BEEF-vdW predicts that a Co_Mo center in Mo2C [P-31m, No. 162] (on 1 of 18 sublattice sites) (remark: doubtful: it includes the strain energy of another functional's geometry) has an energy of substitution of 0.93 eV.
DFT (LDA) predicts that the (001) surface of NbIr2 [I41/amd] (6.0 Å film) (remark: doubtful: it includes the strain energy of another functional's geometry) has an E_surf of 3.36 J/m2.